First-principles data

bare Cu(111), ordered monolayer of the carboxylic acid C7H6O2 (R-COOH → RCOO* + ½ H2, R = phenyl), 5.21 molecules per nm², 2 per cell; BEEF-vdW on rev-vdW-DF2 geometries (remark: this kind of calculation missed its lab check; such changes were mostly too negative); change in work function on coating: -1.52 eV
oxidative attack of peracetic acid on the Si–Sn bond of SiF3–SnH3 (a cluster mimicking SiGeSn) in aqueous medium, multistep oxidation in 1 M etchant with 3 extra explicit solvent waters; ωB97M-V/C-PCM//B3LYP-D4 (remark: this method missed its lab check); Gibbs energy barrier at 25 °C (largest rise from the reactants or any minimum reached first): 56.7 kJ/mol; log10 of the Eyring rate per bond in s⁻¹ (25 °C, 1 mol/L of etchant): 2.9